Simulation summary

Within DFT-PBEsol, Ba2TlO3F (space group P4/nmm) (remark: doubtful: the gap is so narrow that the bands may be inverted) is found to have a hole effective mass (harmonic mean over directions) of 0.795 m_0.
Within PBEsol+DMFT, FeMnSr₃O₇ (space group Cmmm) is found to have a largest long-lived d-shell local moment in the paramagnetic state of 3.658 μ_B and a largest instantaneous d-electron local moment of 3.826 μ_B.